Crystal  Space group  System  Functional  Remark  Result
surface reaction Al(CH3)3F(ads) + TaF4(ads) → Al(CH3)2F(ads) + Ta(CH3)F4(ads) on Al-terminated Al3Ta(110)  -  -  rev-vdW-DF2  this method puts whole depositions too far uphill  reaction energy with each species adsorbed separately -0.38 eV
aqueous-phase scission of the tungsten–oxygen bond in WO2(OH)-OWO2OH (a molecular model for WO3) by HBr  -  3 further explicit waters, etchant at 1 mol/L, its parts already together, a path on which the metal first binds the new group  PBE0-D3(BJ)/SMD//B3LYP-D4  this method missed its lab check; the metal has fewer neighbors than in many solids, so may react far more easily than its film; the metal may hold too few waters; ωB97M-V's barriers on metals are below measured ones; forms with a further bridge, which can be much lower, were left out  Gibbs free energy of activation ΔG‡ at 25 °C for the greatest climb from the reactants or any previously reached minimum 61.4 kJ mol⁻¹; log10 of the reaction rate per bond in 1/s from the Eyring equation at 25 °C with the preassociated etchant complex at 1 M 2.0
the gas-phase ion-pair formation e⁻ + OiPr → iPr⁺ + O⁻ + e⁻  -  parent molecule: isopropoxyl radical  CCSD(T)//ωB97X-D3(BJ)  not checked against measurements  thermodynamic threshold energy at 0 K 9.88 eV
Au2Al  Pnma  r2SCAN structure, axes b < a < c  HSE06 + Boltzmann transport with a constant relaxation time  the same calculation in r2SCAN missed its lab check on Hall coefficients for a constant mean free path  low-field ordinary Hall constant at 295 K for a field applied along the a direction (positive if hole-like) 1.17 ×10⁻¹⁰ m³/C; ordinary low-field Hall coefficient RH for B ∥ b at 295 K (negative for electrons) 0.738 ×10⁻¹⁰ m³/C; normal Hall coefficient at 295 K in a weak magnetic field parallel to c (negative for n-type conduction) 2.74 ×10⁻¹⁰ m³/C; directional mean of the ordinary Hall coefficient for ωcτ ≪ 1 at 295 K (RH < 0 for electrons) 1.55 ×10⁻¹⁰ m³/C
shorted SrRuO3(001)/PbTiO3(001)/SrRuO3(001) MFM stack (tetragonal P4mm ferroelectric, RuO2 electrode termination)  -  17 cation planes thick, ending in PbO, cubic perovskite SrRuO3 strained to fit the film, abrupt single-domain model, with Sr in place of all the outermost cations at its top interface, at the top electrode  spin-polarized r2SCAN+rVV10 on geometries relaxed without spin  the same calculation in r2SCAN+rVV10 missed its lab check; carriers spilled into the film in r2SCAN+rVV10, so barriers and fields reflect a pinned band edge, not the interface; sensitive to spin; a band edge is near the Fermi level in r2SCAN+rVV10, so carriers may spill into the film; includes any change in the interface's bonding  change in electron Schottky barrier height on polarization reversal (P away from minus toward the electrode) 1.78 eV
transfer of the CH3NC(CH3)NCH2 ligand from adsorbed Ru(CH3NC(CH3)NCH2) to the Ru(10-11) surface, giving Ru* and CH3NC(CH3)NCH2*  -  -  r2SCAN+rVV10//rev-vdW-DF2  the same calculation in rev-vdW-DF2 missed its lab check; an earlier saddle may be higher  activation barrier relative to the adsorbed reactant 0.47 eV
wurtzite zinc oxide  No. 186  (In_Zn–Vac_Zn) defect complex, charge 0, spin 1/2, about C1 symmetry, nucleus: Zn with 4 O at 1.93 to 2.00 Å, 2.0 Å from the atom with the most spin  r2SCAN on HSE06 geometries  the isotropic part lacks core polarization  isotropic hyperfine coupling constant of ⁶⁷Zn -18.8 MHz; ⁶⁷Zn dipolar hyperfine coupling T (A∥ = a_iso + 2T) -2.03 MHz
an N dangling bond (backed by three Ga) near the interface of Al2O3 on Al0.25Ga0.75N(0001)  -  1.2 Å into the Al0.25Ga0.75N from interface 2, the N face, (000-1), of Al0.25Ga0.75N against Al2O3  HSE06 hybrid DFT  one site in one model; this method failed its lab check on Si and SiC  ε(0/-1) − E_VBM, Al0.25Ga0.75N 1.53 eV
fcc Cu(111) / Ir2Si-terminated MnP-type IrSi(101) junction  -  listed from the bottom up, matched at 10:2 surface cells, strained by up to 2.2%, each crystal's close-packed rows turned from the last one's by 7°  RPBE  the same calculation in r2SCAN missed its lab check; an idealized interface  Wad (IrSi on Cu) 2.15 J/m²
rearranged form of amorphous SiO2 with F, after adsorbing 1.4 HF per nm²  -  removal of one surface atom as H2O(g), 1.45 nm² cell  RPBE//r2SCAN+rVV10  not checked against measurements; a rebuilt layer, which a real surface needn't reach; an upper bound; one patch of a glass that a learned potential made  removal energy at the easiest site found, with any ligands taken from the surface 5.71 eV
amorphous phase of Hf2Si2O5N2  -  reaction Si-O + HF → Si-F + H-O of one molecule with one Si-O bond, at one 1.6 Å bond picked for a low transition state, with the attacked Si bonded to 3 O and 1 N, and the leaving O to 1 Si and 1 Hf at an angle of 137° to the bond  transition-state theory on r2SCAN+rVV10  not checked against measurements; a learned potential made the glass; other bonds change too; the search is unsure in glasses with a metal; the highest of 2 saddles; the attacked bond doesn't fully break; no tunnelling or back reaction  log10(r/s⁻¹) for the per-bond rate r at 400 °C and an equilibrium gas pressure of 1 bar 8.7; log10(r/s⁻¹) for the per-bond rate r at 900 °C and an equilibrium gas pressure of 1 bar 7.3
polar orthorhombic (Pca21) HfO2 with Sc on 6.25% of the cation sites and Ta on 6.25% of the cation sites  -  stress-free, one quasi-random Hf28Sc2Ta2O64 cell, single domain, axis 1 the long one and 3 along the polarization as counted from fluorite  DFT-LDA  not checked against measurements  C11 425 GPa; C22 415 GPa; C33 400 GPa; C23 139 GPa; C13 132 GPa; C12 169 GPa
dissociation of adsorbed CCCC into 2 adsorbed C2 on Mo(110)  -  -  harmonic transition-state theory on r2SCAN+rVV10//rev-vdW-DF2  the same calculation in rev-vdW-DF2 missed its lab check on barriers  log10 of the forward rate coefficient in s⁻¹ at 200 °C 6.8; log10 of the forward rate coefficient in s⁻¹ at 300 °C 7.9; log10 of the forward rate coefficient in s⁻¹ at 400 °C 8.7; log10 of the backward rate constant in site⁻¹ s⁻¹ at 300 °C and unit coverages -1.0
Si(100)-(2×1) passivated with one H per dimer atom (two per dimer)  -  etch step (*Ge)(*Si)(*SiH)SiH + H(g) → (*Si)(*SiH)SiH2 + *Ge• (H• breaking the Si-Ge back bond, from the Si side; Ge in place of one of the site's Si neighbours), 1.18 nm² cell  RPBE//r2SCAN+rVV10  not checked against measurements  product energy with respect to the separated reactants -1.03 eV
Ga-substituted m-phase ZrO2 (P21/c) with a Ga cation fraction of 6.25% and a compensating O-vacancy fraction of 1.56%  -  clamped to the polar phase's (001) plane at +2% biaxial strain, in its own lowest orientation, one quasi-random Zr30Ga2O63 cell  DFT-LDA  not checked against measurements  computed Eg (counting any defect levels) 3.56 eV
amorphous In-Ga-Zn oxide (In:Ga:Zn = 1:3:2)  -  Ga atom (bonded to 4 O; 2.78 Å from the defect) at an O vacancy holding one H (charge +1; as H on metal; the missing O was bonded to 1 In and 3 Ga; nearest metals Ga at 1.6 Å, Ga at 2.3 Å, In at 2.4 Å, Ga at 2.5 Å and Ga at 3.1 Å)  LAK on r2SCAN geometries  such values missed their lab check; a learned potential made the glass  NQCC C_Q for Ga-71 14.2 MHz
4H-silicon carbide  No. 186  Y_C, on the 2a site with 4 Si neighbours at a mean 1.89 Å  r2SCAN with HSE06 band edges  less sure for a partly filled d or f shell; the host's gap may be too narrow; this method missed its lab check  ε(2+/+) − Ev 2.10 eV; Ec − ε(2+/+) 1.04 eV; ε(+/−) − Ev 2.61 eV; Ec − ε(+/−) 0.53 eV
amorphous InGaZnO4 of low density (4.75 g/cm³)  -  In atom (bonded to 5 O at 2.05 to 2.15 Å), defect-free, quenched sample 6  HSE06 on r2SCAN geometries  such values missed their lab check, which had only other elements; a learned potential made the glass  indium-115 quadrupolar coupling C_Q 172 MHz
amorphous Ta2O5 with 4.7 OH per nm²  -  reaction Ru(tmm)(CO)3 → Ru(tmm)(CO)2* + CO (Ru(tmm)(CO)3 = tricarbonyl(trimethylenemethane)ruthenium), 1.27 nm² cell, gas at 10 Pa  transition-state theory on rev-vdW-DF2//r2SCAN+rVV10  this method missed its lab check on sticking probabilities; one patch of a glass that a learned potential made; the slab has a lower form  log10 of the site-normalised net rate (s⁻¹) at 150 °C, parallel reactions not considered -12.1; log10 of the site-normalised net rate (s⁻¹) at 250 °C, parallel reactions not considered -9.9; log10 of the site-normalised net rate (s⁻¹) at 350 °C, parallel reactions not considered -8.5; log10 of the site-normalised net rate (s⁻¹) at 450 °C, parallel reactions not considered -7.4
m-hafnium oxide  -  (S_O–Si_Hf) defect complex, charge 0, at a 4-fold site of O, C1 symmetry, atom: the defect's Si, with 4 O and 1 S as neighbours  r2SCAN meta-GGA  -  Einstein frequency along the stiffest axis (all other atoms fixed) 591 cm⁻¹; middle principal Einstein frequency of the atom with the rest of the lattice held fixed 535 cm⁻¹; ν̃_E (softest axis, all other atoms fixed) 438 cm⁻¹
L12 Al3Sc  Pm-3m  P on Sc's site  r2SCAN meta-GGA  not checked against measurements  lowest principal value of the force dipole tensor (positive when it dilates the crystal) 0.0 eV; intermediate principal elastic dipole component (sign convention: positive = expansive) 4.0 eV; highest principal component of the elastic dipole tensor, P_max (positive for expansion of the host) 4.0 eV
Ge–H bond-breaking reaction between the HF2⁻ anion and the Ge model cluster GeH(GeH3)F-H with water as solvent  -  3 further explicit waters, etchant at 1 mol/L, direct path with no adduct  ωB97M-V/C-PCM//B3LYP-D4  this method missed its lab check; ωB97M-V's barriers for Ge and SiGe are far above those from measured etch rates  Gibbs free energy of activation ΔG‡ at 25 °C for the greatest climb from the reactants or any previously reached minimum 130.7 kJ mol⁻¹; lg(k/s⁻¹) per bond from Eyring theory at 25 °C and c(etchant) = 1 mol/L -10.1
amorphous InGaZnO4 capped with amorphous Al2O3  -  O atom (bonded to 3 Al at 1.81 to 1.98 Å; 4.8 Å from the defect's centre; 1.0 Å into the amorphous Al2O3 from the interface) at an O vacancy (charge 0; 2.0 Å into the amorphous Al2O3 from the interface) in a stack  PBEsol ΔSCF on HSE06 geometries  atoms' shifts narrowly missed their lab check; one small model of the interface; includes a wider rearrangement of the stack  O 1s chemical shift relative to the same atom in the absence of the defect 1.09 eV; O 1s chemical shift due to initial-state effects, relative to the same atom in the defect-free system 1.01 eV; core-hole screening contribution to the O 1s shift with respect to the same atom in the absence of the defect 0.08 eV
TiN(111) with a full monolayer of O at the next-layer N lattice sites and 1/3 ML H bonded to O  -  reaction Mo(cht)(CO)3 → Mo(cht)(CO)2* + CO (Mo(cht)(CO)3 = tricarbonyl(cycloheptatriene)molybdenum), 0.93 nm² cell, gas at 10 Pa  transition-state theory on r2SCAN+rVV10  this method missed its lab check on sticking probabilities; a higher saddle may lie on the way  Arrhenius activation energy for reaction from the adsorbed state (250 °C) 1.60 eV; log10 of the forward prefactor in s⁻¹ at 250 °C, with the adsorbed state as the initial state 12.7; common logarithm of the forward reaction rate coefficient (per second, from the adsorbed state) at 250 °C -2.7; common logarithm of the rate coefficient for the reverse process (per second) at 250 °C 8.2; log10 γ (γ = reaction probability per collision) at 250 °C -12.5
C interstitial at the asymmetric Σ75 (3 -4 0)/(2 -11 10) grain boundary in fcc Rh (misorientation 52.2°)  -  site ranked 73 of 141 from the most stable by a learned potential, 0.92 solute atoms per nm²  r2SCAN + Landauer transport  this method missed its lab check on pure metals' clean boundaries  impurity-induced excess boundary resistance (resistance × area) 0.013 fΩ m²; ASR (area-specific resistance) 0.427 fΩ m²; average electron reflection coefficient, incident from the (3 -4 0) grain 50.1 %; average electron reflection coefficient, incident from the (2 -11 10) grain 49.6 %; conductance per area from the Landauer formula 1.167 ×10¹⁵ S/m²
Fe(C2H7NO)(H2O)4²⁺ (aq)  -  octahedral, quintet, ligand bound by 1 alcohol OH and 1 amine N, protonated at coordinated alcohol O; ligand, in any protonation state: ethanolamine  ωB97M-V/SMD//B3LYP-D4 with no outer waters  -  Fe–N(amino) WBI 0.22; Wiberg bond order from Fe to the ligand's alcohol OH 0.13; min. Fe–O(aqua) Wiberg bond order (WBO) 0.15; highest Wiberg bond index (WBI) between Fe and a coordinated water molecule 0.17
α-tungsten carbide  -  r2SCAN structure  r2SCAN+SOC + Boltzmann transport with a constant mean free path  the same calculation in r2SCAN missed its lab check  apparent Hall density at T = 295 K based on the magnitude of the average RH 0.501 ×10²² cm⁻³; Hall mobility μH at 295 K per nanometer of mean free path 3.95 cm²/Vs
OH-terminated amorphous Al2O3 (7.2 OH nm⁻²)  -  C atom (bonded to H, 2 C and Ru; one of 5 alike) of intact adsorbed RuCpEt(CO)2, coverage 0.90 per nm²  r2SCAN ΔSCF on r2SCAN+rVV10 geometries  not checked against measurements; one small patch, and a learned potential made the glass; the surface is metastable, as it has a lower form  core-level C 1s binding-energy shift (relative to C bonded to H, 2 C and Ru in gaseous RuCpEt(CO)2) -0.50 eV; initial-state part of the C 1s shift (relative to C bonded to H, 2 C and Ru in gaseous RuCpEt(CO)2) 0.23 eV; final-state (screening) part of the C 1s shift (relative to C bonded to H, 2 C and Ru in gaseous RuCpEt(CO)2) -0.73 eV
thermal ALD of RhSi on Si-terminated MnP-type RhSi(011) (axes b < a < c) from Rh(acac)(CO)2, then SiH4, then H2  -  doses: 10 Pa for 2 s then 100 Pa for 10 s then 100 Pa for 10 s, with 5 s purges, acac: acetylacetonate  a mean-field microkinetic model on rev-vdW-DF2 (worse than guessing on published processes)  this model missed its lab check; growth from the precursor alone may be false; the precursor already loosens a ligand as it lands; the model has no sink for the precursor's carbon, so any that stays limits growth; self-limited growth; the cycles swing, perhaps falsely, and their mean is taken  net per-cycle Rh growth at 400 °C 5.9 atoms/nm²; net per-cycle Si growth at 400 °C 7.5 atoms/nm²
amorphous Si3N4 with 4.3×10¹⁴ cm⁻² NH2 and 4.3×10¹⁴ cm⁻² NH  -  reaction N-H* + HfCp2Me2 → N-Hf(C5H5)Me2* + CpH (HfCp2Me2 = bis(cyclopentadienyl)dimethylhafnium), 1.16 nm² cell, gas at 10 Pa  transition-state theory on rev-vdW-DF2//r2SCAN+rVV10  this method missed its lab check on sticking probabilities; an approximate top, which may be no true saddle; its edge-sharing tetrahedra may be unusually reactive; one patch of a glass that a learned potential made; the slab has a lower form; with estimated vibrations  common logarithm of the forward reaction rate coefficient (per second, from the adsorbed state) at 250 °C -6.0
SiF3 + H⁺ + 2e⁻ channel in the electron ionization of gas-phase SiHF3  -  -  ωB97M-V//ωB97X-D3(BJ)  not checked against measurements  thermodynamic threshold energy at 0 K 17.73 eV
the reaction CH2CHCH2NC* → CH2CHCHNC* + H* on Ni-terminated δ-Ni2Si(100) (axes b < a < c)  -  -  harmonic transition-state theory on rev-vdW-DF2  this method missed its lab check on barriers  log10 of the forward rate coefficient in s⁻¹ at 200 °C 4.8; log10 of the forward rate coefficient in s⁻¹ at 300 °C 6.2; log10 of the forward rate coefficient in s⁻¹ at 400 °C 7.3; log10 of the backward rate constant in site⁻¹ s⁻¹ at 300 °C and unit coverages 7.8